LuScTaNbO8 (P2) was studied in DFT-r2SCAN (remark: doubtful: it includes the strain energy of another functional's geometry), where its excess enthalpy over a mechanical mixture of P2 Lu2TaNbO8 and P2 Sc2TaNbO8 equals 13.40 meV/atom.